Computed values

| formula | symmetry | system | theory | remark | result | lab value |
|---|---|---|---|---|---|---|
| AgCuB2O4 | C2, #5 | - | DFT-LDA | - | hole mass (harmonic mean over directions) 2.139 m_e | - |
| GaO | Immm, #71 | biaxially strained by +3% in the (001) plane | GFN1-xTB (tight binding) | doubtful: it relaxed to a cell whose proportions differ from the given one's by over 8% | volume 15 Å³/atom | - |
| PtPd2In | P4/mmm | - | vdW-DF3-opt2 | - | volume 16 Å³/atom | - |
| In3Zn3Co3ZrHf2 | Imm2, #44 | - | AM05 | doubtful: it includes the strain energy of another functional's geometry | energy of mixing from ZrCoZnIn and HfCoZnIn in the F-43m structure -0.477 meV/atom | - |
| Cs4Ca2MgZnAs4 | I-42m | - | SOGGA | - | highest zone-centre vibration of the computed cell 268.2 cm⁻¹ | - |
| LaInSe2 | Pmn21 | - | HSE | - | calculated band gap 1.7 eV | - |
| monoclinic Ga2O3 | - | (010) plane strained biaxially by +3%, remaining dimensions unchanged | DD-r²SCANH | - | calculated smallest direct gap 4.940 eV | unstrained Ga2O3 (β, C2/m): smallest direct gap = 4.9 eV (ARPES) |
| MoLi2NaF6 | R-3, #148 | -3% [0001] uniaxial strain | optB88-vdW | - | net moment 0.3 μB/atom | - |
| SnSi2 | Imma, #74 | 2 GPa | GFN1-xTB (tight binding) | - | volume 24 Å³/atom | - |
| MgHgCd2Se4 | Pmm2, #25 | - | GGA-PBEsol | - | energy of formation -0.6 eV/atom | - |
| Ru4W3Ta2 | P-3m1, #164 | - | MACE-MPA-0 (machine-learned potential) | - | bulk modulus 250 GPa | - |
| V3Ti2S4Se6 | P3m1, #156 | - | PBEsol+SOC | - | net moment 0.2 μB/atom | - |
| MgZnY4O8 | F-43m | - | MACE-MPA-0 (machine-learned potential) | - | energy of formation -3.1 eV/atom | - |
| Mg2PbSiP4 | I-4 | - | GGA-PBEsol | without LO-TO splitting | top optical phonon 459 cm-1 | - |
| Zn2Be3SeTe4 | R3m, #160 | - | GGA-PBEsol | - | volume 23 Å³/atom | - |
| Ta2SrO6 | P4/mmm, #123 | - | GGA-PBEsol | - | elastic constant C33 440.5 GPa; elastic constant C44 56.25 GPa; Poisson's ratio (Hill average) 0.300; longitudinal speed of sound in a polycrystal 6.825 km/s; transverse speed of sound in a polycrystal 3.645 km/s; elastic Debye temperature 506.8 K | - |
| GaCuNiLa | R3m, #160 | -1.5% [1-100] uniaxial strain | GGA-PBEsol | - | calculated band gap 0.0 eV | - |
| ZnCd5Se2S2Te2 | Cm, #8 | - | PET-MAD-S 1.6+D3(BJ) (machine-learned potential) | - | bulk modulus 51 GPa | - |
| InSr2NaI2Br4 | P1, #1 | - | MACE-MPA-0 (machine-learned potential) | - | energy of formation -1.7 eV/atom | - |
| LuGeS | P4/nmm, #129 | - | HSE | - | bulk modulus 88 GPa | - |
| Au9Nb2Ti | P-3m1, #164 | - | rVV10 | doubtful: a missing or small moment may come from starting with too little spin, or none | net moment 0.0 μB/atom | - |
| LaCuAl6 | P4/mmm | - | LAK | doubtful: it includes the strain energy of another functional's geometry | energy of formation -0.3 eV/atom | - |
| AlLuCO | R-3m, #166 | - | HSE | - | energy of formation -1.8 eV/atom | - |
| WNbAsP | Imm2, #44 | - | r²SCAN | - | density of states within about 0.2 eV of the Fermi level 0.401 states/eV per atom; mean Fermi velocity 4.840 10⁵ m/s; Drude plasma energy (mean over directions) 4.236 eV; resistivity times mean free path, ρλ (mean over directions) 15.26 10⁻¹⁶ Ω m² | - |
| VCuO3 | Cmcm, #63 | - | HISS | doubtful | calculated smallest direct gap 2.030 eV | - |
| YAgS2 | P-3m1 | on the lattice of YAgSe2 | DD-r²SCANH | - | calculated smallest direct gap 3.441 eV | - |
| InSbSe2 | R-3m, #166 | - | PET-OMat-S (machine-learned potential) | - | volume 28 Å³/atom | - |
| Li4HF3 | Pm-3m, #221 | shear strain of +0.75% between the [110] and [001] directions | PBEsol+D3(BJ) | - | mean electronic relative permittivity 2.368; long-wavelength refractive index (mean over directions) 1.539 | - |
| Cs2Ag2ZrS3Se | P1 | - | GGA-PBEsol | doubtful | hole mass (harmonic mean over directions) 0.859 m_e | - |
| IrCoBaAs2 | F222, #22 | - | PBEsol+DMFT | - | largest lasting moment of a d shell in the paramagnet 0.239 μB; largest instantaneous moment of a d shell 1.437 μB; mass enhancement of the quasiparticles 1.198 | - |
| Bi2HgInSb2 | Pm, #6 | - | HSE | - | energy of formation 0.1 eV/atom | - |
| VCu3O3Te | R3m, #160 | - | PET-OMAD-S (machine-learned potential) | without LO-TO splitting | top optical phonon 703 cm-1 | - |